compound, system, theory, remark, mean tilt of the tails from the surface normal [degrees]
bare wurtzite ZnO(10-10), "ordered monolayer of the phosphonic acid C4H11O3P (R-PO(OH)2 → RPO3H* + H*, R = butyl, H* on a surface anion), 2-molecule cell, 3.98 molecules/nm²", rev-vdW-DF2, "this kind of calculation missed its lab check; such tilts were far too large; a proton has passed between the heads, so the equation gives their average form", 43.5
pristine α-Al₂O₃(0001), "ordered monolayer of the thiol C11H24OS (R-SH → RS* + H*, R = 11-hydroxyundecyl, H* on a surface anion), 2-molecule cell, 3.41 molecules/nm²", rev-vdW-DF2, this kind of calculation missed its lab check; such tilts were far too large, 54
bare Mo(110) surface, "ordered monolayer of the thiol C8H18S (R-SH → RS* + ½ H2, R = octyl), 2-molecule cell, 4.09 molecules/nm²", rev-vdW-DF2, this kind of calculation missed its lab check; such tilts were far too large, 45
bare Cu(100) surface, "ordered monolayer of the phosphonic acid C12H27O3P (R-PO(OH)2 → RPO3H* + ½ H2, R = dodecyl), 2-molecule cell, 5.26 molecules/nm²", rev-vdW-DF2, "this kind of calculation missed its lab check; such tilts were far too large; a proton has passed between the heads, so the equation gives their average form", 23.5
bare Ag(111) surface, "ordered monolayer of the thiol C6H6S (R-SH → RS* + ½ H2, R = phenyl), 2-molecule cell, 4.63 molecules/nm²", rev-vdW-DF2, this kind of calculation missed its lab check; without the metal adatoms that real thiolates bind; such tilts were far too large, 24
bare W(110) surface, "ordered monolayer of the sulfonic acid C6H6O3S (R-SO3H → RSO3* + ½ H2, R = phenyl), 2-molecule cell, 4.04 molecules/nm²", rev-vdW-DF2, this kind of calculation missed its lab check; such tilts were far too large, 6.5
pristine (111) face of Cu₂O, "ordered monolayer of the carboxylic acid C5H10O2 (R-COOH → RCOO* + H*, R = butyl, H* on a surface anion), 3-molecule cell, 4.84 molecules/nm²", rev-vdW-DF2, "this kind of calculation missed its lab check; such tilts were far too large; a non-stoichiometric surface may be more stable; not every molecule is bonded to the surface; protons moved, so the layer isn't quite the equation's product; includes a rearrangement of the surface", 20.3
bare monoclinic HfO2(-111), "ordered monolayer of the thiol C12H23F3S (R-SH → RS* + H*, R = 12,12,12-trifluorododecyl, H* on a surface anion), 4.58 molecules per nm², 2 per cell", rev-vdW-DF2, "this kind of calculation missed its lab check; such tilts were far too large; protons moved, so the layer isn't quite the equation's product", 40
bare Co(0001) surface, "ordered monolayer of the alkyne C14H26 (R-C≡CH → RCC* + ½ H2, R = dodecyl), 2-molecule cell, 5.44 molecules/nm²", rev-vdW-DF2, this kind of calculation missed its lab check; such tilts were far too large, 23
clean TiO₂ anatase (101), "ordered monolayer of the carboxylic acid C9H18O2 (R-COOH → RCOO* + H*, R = octyl, H* on a surface anion), 2-molecule cell, 5.17 molecules/nm²", rev-vdW-DF2, this kind of calculation missed its lab check; such tilts were far too large, 13.5
α-quartz SiO₂(0001) with a surface concentration of geminal silanols of 9.7 × 10¹⁴ cm⁻², "ordered monolayer of the silanetriol C11H26O4Si (O-H* + R-Si(OH)3 → O-Si(OH)2R* + H2O, R = 11-hydroxyundecyl), 2-molecule cell, 3.25 molecules/nm²", rev-vdW-DF2, this kind of calculation missed its lab check; such tilts were far too large; the silanes aren't cross-linked; includes a rearrangement of the surface, 54
pristine (101̄0) face of AlN, "ordered monolayer of the thiol C8H18S (R-SH → RS* + H*, R = octyl, H* on a surface anion), 2-molecule cell, 4.32 molecules/nm²", rev-vdW-DF2, this kind of calculation missed its lab check; such tilts were far too large, 33.5
bare Rh(111) surface, "ordered monolayer of the phosphonic acid C12H27O3P (R-PO(OH)2 → RPO3H* + ½ H2, R = dodecyl), 2-molecule cell, 4.6 molecules/nm²", rev-vdW-DF2, this kind of calculation missed its lab check; such tilts were far too large, 33.5
adsorbate-free monoclinic WO₃(001) surface, "ordered monolayer of the phosphonic acid C11H25O4P (R-PO(OH)2 → RPO3H* + H*, R = 11-hydroxyundecyl, H* on a surface anion), 2-molecule cell, 3.69 molecules/nm²", rev-vdW-DF2, "this kind of calculation missed its lab check; such tilts were far too large; protons moved, so the layer isn't quite the equation's product", 50
bare Au(111) surface, "ordered monolayer of the alkyne C10H18 (R-C≡CH → RCC* + ½ H2, R = octyl), 2-molecule cell, 3.92 molecules/nm²", rev-vdW-DF2, this kind of calculation missed its lab check; such tilts were far too large; without the herringbone reconstruction, 48
bare Ta(110) surface, "ordered monolayer of the carboxylic acid C13H26O2 (R-COOH → RCOO* + ½ H2, R = dodecyl), 2-molecule cell, 3.72 molecules/nm²", rev-vdW-DF2, "this kind of calculation missed its lab check; such tilts were far too large; a carboxylate has bent over, and binds through its carbon too", 46.5